LDA predicts that the (0001) surface plane of phenacite-type trigermanium tetranitride (6.1 Å film) has a computed E_gap of 1.18 eV.
GGA-PBEsol gives Fe substituting for V in VSiC2 in R3m (1 in 7) a DOS near E_F (about ±0.4 eV) of 0.466 states/eV per atom, a spin polarisation near the Fermi level of -15.14 %, a net spin magnetization integrated over the cell of 1.897 Bohr magnetons and a highest spin moment of any atom of 1.863 Bohr magnetons.
GGA-PBE predicts that the (100) surface plane of rutile vanadium(IV) oxide in No. 136 (9.2 Å film) has a mean nearest-neighbor separation of 1.839 Å, a vertical distance between the film's topmost and bottommost nuclei of 8.827 Å and a separation of the closest pair of atoms of 1.751 Å.
r²SCAN predicts that scheelite-type silver pertechnetate has a formation energy per atom of -1.23 eV per atom.